According to HSE, Cd3ZnSSe2Te (Cm, No. 8) has a ΔE_mix vs. Cm Zn4SSe2Te and Cm Cd4SSe2Te of 13.67 meV atom⁻¹.